Simulation summary

[r2SCAN+rVV10 on rescaled rev-vdW-DF2 geometries] Ti_Co defect 3.8 Å beneath the Co/Si-terminated (110) surface of CoSi2, Ti relaxes off the site (remark: the same calculation in rev-vdW-DF2 missed its lab check on pure metals; metastable, as the impurity lies lower away from the site): energy to replace one cobalt atom with titanium, using solid titanium and ferromagnetic solid cobalt as reservoirs = 1.93 eV
[BEEF-vdW on rescaled rev-vdW-DF2 geometries] one Pd atom filling a single Ni vacancy 1.4 Å beneath the Al-terminated (100) facet of NiAl (remark: the same calculation in rev-vdW-DF2 missed its lab check on pure metals; the clean slab may be magnetic): energy to replace one nickel atom with palladium, using solid palladium and ferromagnetic solid nickel as reservoirs = -0.14 eV
[r2SCAN+rVV10 on rescaled rev-vdW-DF2 geometries] one Ir atom filling a monovacancy 2.5 Å beneath the Cu(110) surface (remark: the same calculation in rev-vdW-DF2 missed its lab check on pure metals): ΔE_sub (Ir from Ir(s), Cu to Cu(s)) = 0.44 eV, seg. energy (ref. like site at depth 3.7 Å, negative favors this site) = 0.26 eV
[r2SCAN+rVV10 on rescaled rev-vdW-DF2 geometries] Pd in place of one Si atom 0.5 Å below the Si-terminated tetragonal WSi2(112) surface (remark: the same calculation in rev-vdW-DF2 missed its lab check on pure metals): ΔE_sub (Pd from Pd(s), Si to Si(s)) = -0.27 eV, seg. energy (ref. like site at depth 4.4 Å, negative favors this site) = -2.47 eV
[rev-vdW-DF2] substitutional Mn atom in the topmost atomic layer of the stepped Ru(10-15) surface (remark: this method missed its lab check on pure metals): formation energy of substitutional Mn with respect to an isolated Mn atom and elemental solid Ru = -4.33 eV, seg. energy (ref. like site at depth 3.9 Å, negative favors this site) = -0.43 eV
[rev-vdW-DF2] Si in place of one Ti atom 4.2 Å below the TiN(100) surface (remark: this method missed its lab check on pure metals; run without spin, though it may be magnetic): ΔE_sub (Si from Si(s), Ti to Ti(s)) = 3.86 eV
[BEEF-vdW on rescaled rev-vdW-DF2 geometries] substitutional Nb atom in the topmost atomic layer of the stepped Mo(321) surface (remark: the same calculation in rev-vdW-DF2 missed its lab check on pure metals): ΔE_sub (Nb from Nb(s), Mo to Mo(s)) = -0.40 eV, seg. energy (ref. like site at depth 4.0 Å, negative favors this site) = -0.03 eV
[RPBE on r2SCAN geometries] K on Ni's site in amorphous Ni60Nb40, mean over sites (remark: not checked against measurements; a learned potential made the glass; only 2 sites gave a value): substitutional formation energy referenced to bulk K and bulk Ni = 5.72 eV
[rev-vdW-DF2] one Sc atom filling a monovacancy 3.9 Å beneath the Pd(100) surface (remark: this method missed its lab check on pure metals): ΔE_sub (Sc from Sc(s), Pd to Pd(s)) = -3.76 eV
[rev-vdW-DF2] Ni/Si-terminated NiSi(010) with one Si atom 3.3 Å below the surface replaced by In, axes b < a < c (remark: this method missed its lab check on pure metals): formation energy of substitutional In at the Si site relative to InH3(g) − 3/2 H2(g) and Si(s) = -0.84 eV, seg. energy (ref. like site at depth 5.0 Å, negative favors this site) = -0.14 eV
[RPBE on rescaled rev-vdW-DF2 geometries] niobium substituted for one silicon atom 1.4 Å beneath the silicon-terminated (011) surface of RhSi with the MnP-type structure, axes b < a < c (remark: the same calculation in rev-vdW-DF2 missed its lab check on pure metals; a whole plane shifted sideways, so it may depend on the slab's size): ΔE_sub (Nb from Nb(s), Si to Si(s)) = 2.03 eV
[rev-vdW-DF2] one Mg atom replacing one Si atom 0.4 Å under the Si-terminated (021) face of ZrSi2, axes c < a < b (remark: this method missed its lab check on pure metals): ΔE_sub (Mg from Mg(s), Si to Si(s)) = 0.41 eV, seg. energy (ref. like site at depth 5.3 Å, negative favors this site) = -0.81 eV
[RPBE on r2SCAN geometries] substitutional Li on the Ti site in amorphous Ti47N33O20, mean over sites (remark: not checked against measurements; a learned potential made the glass): substitutional formation energy referenced to bulk Li and bulk Ti = 0.88 eV
[r2SCAN+rVV10 on rescaled rev-vdW-DF2 geometries] substitutional Ag on the Si site 2.8 Å below the Si/Ti-terminated C54-TiSi2(131) surface, axes a < b < c (remark: the same calculation in rev-vdW-DF2 missed its lab check on pure metals): ΔE_sub (Ag from Ag(s), Si to Si(s)) = 2.21 eV, seg. energy (ref. like site at depth 4.6 Å, negative favors this site) = -0.22 eV
[rev-vdW-DF2] Pd in place of one Ni atom 5.2 Å below the ferromagnetic Ni(100) surface (remark: this method missed its lab check on pure metals): energy to replace one nickel atom with palladium, using solid palladium and ferromagnetic solid nickel as reservoirs = 0.24 eV
[r2SCAN+rVV10 on rescaled rev-vdW-DF2 geometries] hydrogen replacing one aluminum atom in the outermost layer of the (110) surface of RhAl terminated by aluminum and rhodium, H sits at the side of the vacancy, whose formation is included (remark: the same calculation in rev-vdW-DF2 missed its lab check on pure metals): H-for-Al substitution energy vs. ½ H2(g) and bulk Al = 2.55 eV, seg. energy (ref. like site at depth 4.3 Å, negative favors this site) = -0.44 eV